First-principles data

| Crystal | Space group | Case | Functional | Result |
|---|---|---|---|---|
| Al2 Ga1 P3 | I-4m2 | under 1 GPa | PBE0 | calculated lowest direct band-gap energy E_dir 3.272 eV |
| Cu1 Na1 S1 | P-6m2 | - | PBEsol | average volume per atom 17.8 Å3/atom |